First-principles data

| Crystal | Space group | System | Theory | Mean outward shift of the defect site's first shell of neighbours [Å] | Largest shift of a host atom [Å] |
|---|---|---|---|---|---|
| cubic Ni2Si (dinickel silicide) | Fm-3m | neutral silicon vacancy, 24 atoms/cell | GGA-PBE | -0.062 | 0.062 |
| rhombohedral Co1 Ni1 Si2 Ta2 | R3m | neutral cobalt on the nickel site, 24 atoms/cell | GGA-PBEsol | -0.016 | 0.023 |
| rhombohedral PbGeO3 (lead metagermanate) | R-3c | neutral germanium vacancy, 40 atoms/cell | GGA-PBEsol | 0.140 | 0.457 |
| Ge7Si3 | Cm | neutral Ge vacancy (site 1 of 7), 30-atom cell | GGA-PBEsol | -0.598 | 2.151 |
| rhombohedral As5 Ga3 In2 | R3m | neutral indium on the gallium site (site 1 of 3), 30 atoms/cell | GGA-PBE | 0.134 | 0.147 |
| Y2ScAlN4 | P2/m | neutral Al-on-Y antisite (site 1 of 2), 32-atom cell | GGA-PBE | -0.144 | 0.204 |
| orthorhombic Co1 Ni1 Si4 | Imma | neutral silicon vacancy (next to 1 Co and 3 Ni), 24 atoms/cell | GGA-PBE | 0.023 | 0.069 |
| tetragonal Ba3 Hf1 O9 Pb2 | P4/mmm | neutral barium vacancy (site 1 of 2), 30 atoms/cell | r²SCAN | 0.103 | 0.201 |